First-principles data

We ran DFT-r2SCAN on orthorhombic Mo4CP2 (space group Pbam, orthorhombic) and found that its K0 is 247 GPa.